Simulation summary

At the HSE06 level, wurtzite Zn0.67Mg0.33O doped with Zr (2.08% of cation sites), charge-compensated by cation vacancies (2.08% of cation sites) (zero stress, single Zn30Mg16ZrO48 SQS, monodomain state) (remark: not checked against measurements) shows an elastic constant C11 of 198 GPa, an elastic constant C12 of 111 GPa, an elastic constant C13 of 95 GPa, an elastic constant C33 of 155 GPa and an elastic constant C44 of 47 GPa.
At the LDA level, wurtzite Al0.75Sc0.25N doped with Ca on 6.25% of cation sites and charge-compensated by vacancies on 2.08% of the N sites (zero stress, single Al33Sc12Ca3N47 SQS, monodomain state) (remark: not checked against measurements) shows an elastic constant C11 of 271 GPa, an elastic constant C12 of 141 GPa, an elastic constant C13 of 122 GPa, an elastic constant C33 of 201 GPa and an elastic constant C44 of 95 GPa.
At the r2SCAN+rVV10 level, polar Pca2₁ ZrO2 with cation-site fractions of 6.25% Al and 6.25% Ta (0 GPa, Zr28Al2Ta2O64 quasirandom supercell, single configuration, single domain, 1-axis on the long axis, 3-axis on the polarization vector as defined from cubic fluorite) (remark: not checked against measurements) shows an elastic constant C11 of 320 GPa, an elastic constant C22 of 377 GPa, an elastic constant C33 of 380 GPa, an elastic constant C23 of 126 GPa, an elastic constant C13 of 91 GPa and an elastic constant C12 of 120 GPa.
According to r2SCAN+rVV10, In-substituted wurtzite AlN (16.7% cation-site substitution) ((0001) growth plane, +2% biaxial strain, one quasi-random Al40In8N48 simulation cell, free of domain walls) (remark: not checked against measurements) has an elastic constant C11 of 332 GPa, an elastic constant C12 of 109 GPa, an elastic constant C13 of 103 GPa, an elastic constant C33 of 310 GPa and an elastic constant C44 of 110 GPa.
At the LDA level, B-substituted wurtzite Al0.67Sc0.33N (8.33% cation-site substitution) ((0001) growth plane, -3% biaxial strain, one quasi-random Al28Sc16B4N48 simulation cell, free of domain walls) (remark: not checked against measurements) shows an elastic constant C11 of 298 GPa, an elastic constant C12 of 162 GPa, an elastic constant C13 of 129 GPa, an elastic constant C33 of 231 GPa and an elastic constant C44 of 71 GPa.
At the LDA level, wurtzite ZnO with Li on 16.7% of the cation sites and Al on 16.7% of the cation sites (stress-free, one quasi-random Zn32Li8Al8O48 cell, single domain) (remark: not checked against measurements) shows an elastic constant C11 of 190 GPa, an elastic constant C12 of 105 GPa, an elastic constant C13 of 93 GPa, an elastic constant C33 of 189 GPa and an elastic constant C44 of 40 GPa.
According to r2SCAN, wz-GaN:Ca,Zr with 12.5% Ca and 12.5% Zr as percentages of all cation sites (zero stress, single Ga36Ca6Zr6N48 SQS, monodomain state) (remark: not checked against measurements) has an elastic constant C11 of 265 GPa, an elastic constant C12 of 127 GPa, an elastic constant C13 of 107 GPa, an elastic constant C33 of 243 GPa and an elastic constant C44 of 73 GPa.
At the r2SCAN+rVV10 level, Y,Ti-codoped polar orthorhombic (Pca2_1) HfO2 with Y on 12.5% and Ti on 6.25% of the cation sites and compensating vacancies on 3.12% of the O sites (0 GPa, Hf26Y4Ti2O62 quasirandom supercell, single configuration, single domain, 1-axis on the long axis, 3-axis on the polarization vector as defined from cubic fluorite) (remark: not checked against measurements; the polar phase is strongly distorted) shows an elastic constant C11 of 369 GPa, an elastic constant C22 of 401 GPa, an elastic constant C33 of 403 GPa, an elastic constant C23 of 133 GPa, an elastic constant C13 of 114 GPa and an elastic constant C12 of 148 GPa.
At the LDA level, wurtzite Zn0.67Mg0.33O doped with Ga (12.5% of cation sites), charge-compensated by cation vacancies (6.25% of cation sites) (zero stress, single Zn23Mg16Ga6O48 SQS, monodomain state) (remark: not checked against measurements) shows an elastic constant C11 of 190 GPa, an elastic constant C12 of 111 GPa, an elastic constant C13 of 99 GPa, an elastic constant C33 of 141 GPa and an elastic constant C44 of 40 GPa.
According to HSE06, Ca-substituted wurtzite ZnO (33.3% cation-site substitution) (zero stress, single Zn32Ca16O48 SQS, monodomain state) (remark: not checked against measurements) has an elastic constant C11 of 165 GPa, an elastic constant C12 of 103 GPa, an elastic constant C13 of 93 GPa, an elastic constant C33 of 121 GPa and an elastic constant C44 of 38 GPa.
According to r2SCAN+rVV10, polar orthorhombic (Pca21) ZrO2 with La on 3.12% of the cation sites, Gd on 3.12% of the cation sites and compensating vacancies on 1.56% of the O sites (stress-free, one quasi-random Zr30LaGdO63 cell, single domain, axis 1 the long one and 3 along the polarization as counted from fluorite) (remark: not checked against measurements) has an elastic constant C11 of 355 GPa, an elastic constant C22 of 354 GPa, an elastic constant C33 of 351 GPa, an elastic constant C23 of 115 GPa, an elastic constant C13 of 107 GPa and an elastic constant C12 of 138 GPa.
According to r2SCAN+rVV10, wz-GaN:Ca,Zr with 25% Ca and 25% Zr as percentages of all cation sites (zero stress, single Ga24Ca12Zr12N48 SQS, monodomain state) (remark: not checked against measurements) has an elastic constant C11 of 209 GPa, an elastic constant C12 of 125 GPa, an elastic constant C13 of 108 GPa, an elastic constant C33 of 143 GPa and an elastic constant C44 of 62 GPa.
According to LDA, polar orthorhombic HfO2 with both Si substitution (6.25% of cation sites) and uncompensated O-site vacancies (3.12% of O sites) (0 GPa, Hf30Si2O62 quasirandom supercell, single configuration, single domain, 1-axis on the long axis, 3-axis on the polarization vector as defined from cubic fluorite) (remark: not checked against measurements) has an elastic constant C11 of 391 GPa, an elastic constant C22 of 405 GPa, an elastic constant C33 of 374 GPa, an elastic constant C23 of 147 GPa, an elastic constant C13 of 131 GPa and an elastic constant C12 of 169 GPa.
According to HSE06, Sr-substituted wurtzite Zn0.67Mg0.33O (4.17% cation-site substitution) (zero stress, single Zn30Mg16Sr2O48 SQS, monodomain state) (remark: not checked against measurements) has an elastic constant C11 of 198 GPa, an elastic constant C12 of 110 GPa, an elastic constant C13 of 97 GPa, an elastic constant C33 of 182 GPa and an elastic constant C44 of 45 GPa.
At the PBEsol level, wz-GaN:Be,Si with 8.33% Be and 8.33% Si as percentages of all cation sites (zero stress, single Ga40Be4Si4N48 SQS, monodomain state) (remark: not checked against measurements) shows an elastic constant C11 of 354 GPa, an elastic constant C12 of 127 GPa, an elastic constant C13 of 92 GPa, an elastic constant C33 of 382 GPa and an elastic constant C44 of 95 GPa.
According to r2SCAN+rVV10, polar orthorhombic (Pca21) HfO2 with La on 6.25% of the cation sites and Nb on 6.25% of the cation sites (stress-free, one quasi-random Hf28La2Nb2O64 cell, single domain, axis 1 the long one and 3 along the polarization as counted from fluorite) (remark: not checked against measurements) has an elastic constant C11 of 365 GPa, an elastic constant C22 of 397 GPa, an elastic constant C33 of 376 GPa, an elastic constant C23 of 133 GPa, an elastic constant C13 of 110 GPa and an elastic constant C12 of 146 GPa.
According to PBEsol, polar orthorhombic (Pca21) HfO2 with Ce on 6.25% of the cation sites ((111) layer strained biaxially by +1%, random alloy modelled by a single Hf30Ce2O64 SQS, no domain walls, long axis as 1 and polarization direction as 3, fluorite taken as the nonpolar reference) (remark: not checked against measurements) has an elastic constant C11 of 345 GPa, an elastic constant C22 of 382 GPa, an elastic constant C33 of 375 GPa, an elastic constant C23 of 126 GPa, an elastic constant C13 of 105 GPa and an elastic constant C12 of 135 GPa.
According to LDA, polar orthorhombic (Pca21) HfO2 with V on 3.12% of the cation sites and N on 1.56% of the anion sites (0 GPa, Hf31VO63N quasirandom supercell, single configuration, single domain, 1-axis on the long axis, 3-axis on the polarization vector as defined from cubic fluorite) (remark: not checked against measurements) has an elastic constant C11 of 403 GPa, an elastic constant C22 of 408 GPa, an elastic constant C33 of 395 GPa, an elastic constant C23 of 133 GPa, an elastic constant C13 of 122 GPa and an elastic constant C12 of 158 GPa.
At the r2SCAN+rVV10 level, wurtzite GaN with Zn on 12.5% of the cation sites and Hf on 12.5% of the cation sites (stress-free, one quasi-random Ga36Zn6Hf6N48 cell, single domain) (remark: not checked against measurements) shows an elastic constant C11 of 313 GPa, an elastic constant C12 of 139 GPa, an elastic constant C13 of 115 GPa, an elastic constant C33 of 292 GPa and an elastic constant C44 of 82 GPa.
At the r2SCAN level, wurtzite AlN with Mg on 12.5% of the cation sites and Sn on 12.5% of the cation sites (stress-free, one quasi-random Al36Mg6Sn6N48 cell, single domain) (remark: not checked against measurements) shows an elastic constant C11 of 347 GPa, an elastic constant C12 of 127 GPa, an elastic constant C13 of 101 GPa, an elastic constant C33 of 316 GPa and an elastic constant C44 of 103 GPa.
According to r2SCAN, HfO2:Y (Pca2₁, 18.8% cation-site substitution, 4.69% of O sites vacant for charge balance) (0 GPa, Hf26Y6O61 quasirandom supercell, single configuration, single domain, 1-axis on the long axis, 3-axis on the polarization vector as defined from cubic fluorite) (remark: not checked against measurements; the polar phase is strongly distorted) has an elastic constant C11 of 342 GPa, an elastic constant C22 of 400 GPa, an elastic constant C33 of 399 GPa, an elastic constant C23 of 132 GPa, an elastic constant C13 of 110 GPa and an elastic constant C12 of 123 GPa.
At the PBEsol level, HfO2:Y (Pca2₁, 6.25% cation-site substitution, 1.56% of O sites vacant for charge balance) ((001) layer strained biaxially by -2%, random alloy modelled by a single Hf30Y2O63 SQS, no domain walls, long axis as 1 and polarization direction as 3, fluorite taken as the nonpolar reference) (remark: not checked against measurements) shows an elastic constant C11 of 432 GPa, an elastic constant C22 of 389 GPa, an elastic constant C33 of 410 GPa, an elastic constant C23 of 147 GPa, an elastic constant C13 of 143 GPa and an elastic constant C12 of 194 GPa.
At the r2SCAN+rVV10 level, Gd-substituted wurtzite Al0.67Sc0.33N (16.7% cation-site substitution) (zero stress, single Al24Sc16Gd8N48 SQS, monodomain state) (remark: not checked against measurements) shows an elastic constant C11 of 248 GPa, an elastic constant C12 of 145 GPa, an elastic constant C13 of 128 GPa, an elastic constant C33 of 179 GPa and an elastic constant C44 of 89 GPa.
At the PBEsol level, wz-AlN:Mg,Ti with 8.33% Mg and 8.33% Ti as percentages of all cation sites ((0001) growth plane, +2% biaxial strain, one quasi-random Al40Mg4Ti4N48 simulation cell, free of domain walls) (remark: not checked against measurements) shows an elastic constant C11 of 314 GPa, an elastic constant C12 of 116 GPa, an elastic constant C13 of 113 GPa, an elastic constant C33 of 225 GPa and an elastic constant C44 of 111 GPa.
At the r2SCAN level, polar orthorhombic (Pca21) Hf0.5Zr0.5O2 with uncompensated vacancies on 1.56% of the O sites ((111) film at -2% biaxial strain, one quasi-random Hf16Zr16O63 cell, single domain, axis 1 the long one and 3 along the polarization as counted from fluorite) (remark: not checked against measurements) shows an elastic constant C11 of 418 GPa, an elastic constant C22 of 410 GPa, an elastic constant C33 of 381 GPa, an elastic constant C23 of 136 GPa, an elastic constant C13 of 130 GPa and an elastic constant C12 of 173 GPa.
According to HSE06, wurtzite ZnO with Mg on 25% of the cation sites, with the dopants filling adjacent basal planes in turn (stress-free, Zn36Mg12O48 cell, single domain) (remark: not checked against measurements) has an elastic constant C11 of 211 GPa, an elastic constant C12 of 116 GPa, an elastic constant C13 of 101 GPa, an elastic constant C33 of 203 GPa and an elastic constant C44 of 46 GPa.
According to r2SCAN, Sc-substituted wurtzite GaN (16.7% cation-site substitution) ((0001) growth plane, +3% biaxial strain, one quasi-random Ga40Sc8N48 simulation cell, free of domain walls) (remark: not checked against measurements) has an elastic constant C11 of 276 GPa, an elastic constant C12 of 101 GPa, an elastic constant C13 of 99 GPa, an elastic constant C33 of 249 GPa and an elastic constant C44 of 94 GPa.
According to PBEsol, Sc-substituted wurtzite GaN (50% cation-site substitution) ((0001) growth plane, 0% biaxial strain, one quasi-random Ga24Sc24N48 simulation cell, free of domain walls) (remark: not checked against measurements) has an elastic constant C11 of 255 GPa, an elastic constant C12 of 146 GPa, an elastic constant C13 of 126 GPa, an elastic constant C33 of 140 GPa and an elastic constant C44 of 78 GPa.
According to HSE06, Y-substituted wurtzite Al0.75Sc0.25N (12.5% cation-site substitution) (zero stress, single Al30Sc12Y6N48 SQS, monodomain state) (remark: not checked against measurements) has an elastic constant C11 of 280 GPa, an elastic constant C12 of 146 GPa, an elastic constant C13 of 128 GPa, an elastic constant C33 of 202 GPa and an elastic constant C44 of 98 GPa.
According to LDA, ZrO2:Cd (Pca2₁, 3.12% cation-site substitution, 1.56% of O sites vacant for charge balance) (0 GPa, Zr31CdO63 quasirandom supercell, single configuration, single domain, 1-axis on the long axis, 3-axis on the polarization vector as defined from cubic fluorite) (remark: not checked against measurements) has an elastic constant C11 of 384 GPa, an elastic constant C22 of 375 GPa, an elastic constant C33 of 368 GPa, an elastic constant C23 of 131 GPa, an elastic constant C13 of 131 GPa and an elastic constant C12 of 162 GPa.
According to HSE06, wurtzite Al0.75Sc0.25N with compensating vacancies on 2.08% of the cation sites and compensating vacancies on 2.08% of the N sites (stress-free, one quasi-random Al35Sc12N47 cell, single domain) has an elastic constant C11 of 310 GPa, an elastic constant C12 of 144 GPa, an elastic constant C13 of 117 GPa, an elastic constant C33 of 207 GPa and an elastic constant C44 of 103 GPa.
At the r2SCAN+rVV10 level, polar orthorhombic (Pca21) Hf0.5Zr0.5O2 with Ce on 6.25% of the cation sites ((001) layer strained biaxially by -1%, random alloy modelled by a single Hf15Zr15Ce2O64 SQS, no domain walls, long axis as 1 and polarization direction as 3, fluorite taken as the nonpolar reference) (remark: not checked against measurements) shows an elastic constant C11 of 417 GPa, an elastic constant C22 of 400 GPa, an elastic constant C33 of 400 GPa, an elastic constant C23 of 142 GPa, an elastic constant C13 of 132 GPa and an elastic constant C12 of 177 GPa.